Calculated properties

With RPA@r2SCAN, we obtain for B₄AsP₃ in Cm a BAs–BP mixing energy (P63mc endmembers as reference) of 15.03 meV/atom.
With optB86b-vdW, we obtain for B₂AsP in Cm a BAs–BP mixing energy (P63mc endmembers as reference) of 16.60 meV/atom.